First-principles data

Within AM05, CrPdFe3Ni (R3m) (remark: doubtful: it includes the strain energy of another functional's geometry) is found to have a ΔH<sub>mix</sub> relative to CrPdNi<sub>4</sub> (F-43m) and CrPdFe<sub>4</sub> (F-43m) of 20.07 meV atom⁻¹.